Calculated properties

Sc2FeCoRh2 (C2/m, no. 12) | GGA-PBE | V/N 15.3 Å³/atom
GaAlSeS2 (Cm, no. 8) | PET-OMAD-S (machine-learned potential) | formation energy -0.77 eV per atom
NdMn6SiGe5 (P-6m2) | MACE-MPA-0 (machine-learned potential) | polycrystalline transverse sound velocity 3.245 km/s | θD^el 435.2 K
Cu, (001) film, about 11 Å thick, with Au for the outermost Cu | GGA-PBEsol | ⟨dNN⟩ 2.524 Å | thickness d from the bottommost to the topmost atom 9.463 Å | substituent–host NN distance in the slab 2.728 Å